compound & space group & system & method & quadrupole coupling eQVzz/h of ¹¹⁵In [MHz] & net spin on the atom (in its Voronoi cell) [electrons] \\
\hline
bixbyite In2O3 & Ia-3, cubic & N interstitial (N_{i}), charge +2, spin 1/2, about C1 symmetry, nucleus: In with 6 O at 2.10 to 2.27 Å, 2.85 Å from the atom with the most spin & DD-PBE0 on HSE06 geometries & 215 & 0.004 \\